Calculated properties

Formula	Symmetry	System	Method	Remark	Result
PdNi5	P-62m	constrained to the MnNi5 lattice	DFT (PBEsol)	-	total magnetic moment per atom 0.59 μ_B/atom
Na2Ba2UO2S4	P-1	+1.5% biaxial strain in the (001) plane	DFT (r2SCAN)	without LO-TO splitting	highest optical phonon frequency at Γ 673 cm⁻¹
tetragonal zircon BiVO4	I41/amd	-1.2% equibiaxial strain in (001)	PBE0	-	calculated smallest valence-to-conduction band gap at the same k-point 4.323 eV
C4H5N3Se	P-1	at 3 gigapascals	HSE06+D3	-	calculated band gap 4.28 eV
Pb3HgTe4	P4/mmm	-	PET-MAD-S 1.6 (machine-learned potential)	-	ΔE_f -0.39 eV per atom
C20H14N2	P-1	-	r2SCAN+D3(BJ)	doubtful: the cell isn't fully relaxed	hole effective mass (harmonic mean over directions) 3.032 m₀
NiCo2Ge2	Pmma	-	PET-OMat-S (machine-learned potential)	without LO-TO splitting	highest optical phonon frequency at Γ 329 cm⁻¹
CaMg2S3	Immm	-	DFT (PBEsol)	-	atomic volume 19.1 Å3/atom
LaVMnP2	I-4m2	-	rVV10	doubtful	D(E) averaged from about 0.2 eV below to about 0.2 eV above E_F 0.772 states/eV per atom; near-E_F spin polarization 24.87 %; isotropic shear modulus μ (Hill approximation) 38.13 GPa; Young's modulus E in the Hill approximation 100.5 GPa; c11 128.8 GPa; c12 71.26 GPa
SnTeSe	P-3m1	-	hybrid DFT (HSE06)	-	calculated band gap 0.00 eV
Pt3PdSe8	C2/m	-	rev-vdW-DF2	-	D(E) averaged from about 0.4 eV below to about 0.4 eV above E_F 0.224 states/eV per atom; total energy with respect to the R-3m-ordered phase 1.033 meV atom⁻¹
N	Immm	at 1.5 gigapascals	r2SCAN+D3(BJ)	doubtful: two programs disagree under rev-vdW-DF2	electron band mass 1.59 m₀
Al3B4N6As	R3m	-	DFT (r2SCAN)	-	atomic volume 9.0 Å3/atom
HfMo6P4	P-6m2	at 1.5 GPa	HSEsol	-	D(E) averaged from about 0.4 eV below to about 0.4 eV above E_F 0.462 states/eV per atom
AuGaSe2	R-3m	-	MS2	doubtful: the gap is so narrow that the bands may be crossed or inverted	calculated smallest valence-to-conduction band gap at the same k-point 0.477 eV
Nb2N	I41/amd	-	DFT (LDA)	-	D(E) averaged from about 0.2 eV below to about 0.2 eV above E_F 0.529 states/eV per atom
Y2CuZn4Ga3	P-4m2	-2% equibiaxial strain in (100)	DFT (r2SCAN)	-	calculated band gap 0.00 eV
Ni3As2O8	P-1	-	DFT (PBEsol)	doubtful: two programs disagree under PBEsol	total magnetic moment per atom 0.31 μ_B/atom
MgZnS2	P3m1	-	HSEsol	-	electron band mass 0.22 m₀
Pb2MgZn3S6	Pm	-	PET-OMat-S (machine-learned potential)	-	atomic volume 23.7 Å3/atom
Mn7Ni	I4/mmm	-	MACE-MPA-0 (machine-learned potential)	not the ground state	c44 113.8 GPa; isotropic Poisson ratio (VRH) 0.254; speed of sound (longitudinal, polycrystalline) 5.232 km/s; S-wave velocity of the polycrystalline material 3.006 km/s; θ_D from elastic constants 443.1 K
Sn5STe4	R-3m	-	MACE-MPA-0 (machine-learned potential)	-	atomic volume 31.1 Å3/atom
Ag3TeS3F	R3m	-	DFT (PBEsol)	-	ρ 5.154 g/cm3; mean distance to the closest neighbouring atom 2.374 Å; a-axis length 7.525 Å; lattice constant c 11.16 Å; average Ag-site bond length (4 nearest neighbors) 2.435 Å
Cu2CdGeS2Te2	Fmm2	+0.75% uniaxial strain along [001]	hybrid DFT (HSE06)	-	distance from cadmium to the furthest atom in its first coordination sphere 2.786 Å
Ca4As2ClI	R-3m	-	BLYP	-	atomic volume 30.5 Å3/atom
Fe8Al3	R-3m	FM	WC	-	calculated band gap 0.00 eV
PoBiBr	P3m1	-	PET-MAD-S 1.6+D3(BJ) (machine-learned potential)	-	isotropic shear modulus μ (Hill approximation) 11.89 GPa; Young's modulus E in the Hill approximation 30.80 GPa; c11 48.38 GPa; c12 15.87 GPa; c13 17.87 GPa; c33 30.23 GPa
ZrWMo2S8	P-6m2	-	HSE06+D3(BJ)	doubtful: it includes the strain energy of another functional's geometry	ΔE_f -1.09 eV per atom
CaFeSi2	Cmcm	-	DFT (PBEsol)	-	D(E) averaged from about 0.2 eV below to about 0.2 eV above E_F 0.743 states/eV per atom; largest on-site spin moment 0.686 μ_B
Fe3Ga	Pm-3n	-	r2SCAN+rVV10	-	total magnetic moment per atom 1.86 μ_B/atom
V2B	I4/mcm	at 20 gigapascals	OFR2	-	D(E) averaged from about 0.2 eV below to about 0.2 eV above E_F 0.550 states/eV per atom
Nb3Ru4Ti	I4/mmm	-	DFT (PBEsol)	-	B_0 249 GPa